Formula	Symmetry	System	Method	Result
β-GaSe	P63/mmc	-0.75% uniaxial strain along [1-100]	rVV10	lowest zone-centre optic mode frequency (negative when imaginary) 17.40 cm⁻¹
Mn<sub>2</sub>CuAs<sub>2</sub>O<sub>8</sub>	P-1, #2	lattice parameters set to CuZn<sub>2</sub>As<sub>2</sub>O<sub>8</sub> values	r2SCAN	⟨d<sub>NN</sub>⟩ 1.757 angstrom; avg. NN distance at the Mn site (5 neighbors) 2.096 angstrom
GaCd<sub>2</sub>NaS<sub>4</sub>	I-42m, #121	-	rev-vdW-DF2	directionally averaged hole effective mass (harmonic mean) 0.441 m0
ZnFe<sub>3</sub>	R-3m, #166	-	PBEsol+SOC	magnetic moment 1.83 μ_B/atom
PdSe<sub>2</sub>F	C222<sub>1</sub>, #20	-	SevenNet-0 (machine-learned potential)	ΔE<sub>f</sub> -0.56 eV/atom
Mg<sub>2</sub>Ca<sub>6</sub>N	Fm-3m, #225	-	r2SCAN	incompressibility 29 GPa
In2TeSeH2	P-6m2	-	PET-OMat-S (machine-learned potential)	G<sub>H</sub> 9.46 GPa; polycrystalline Young's modulus (Hill) 26.38 GPa; C11 69.92 GPa; C12 58.31 GPa; C13 21.97 GPa; C33 52.14 GPa
lead hexafluorozirconate	Fm-3m, #225	-	PBEsol	incompressibility 53 GPa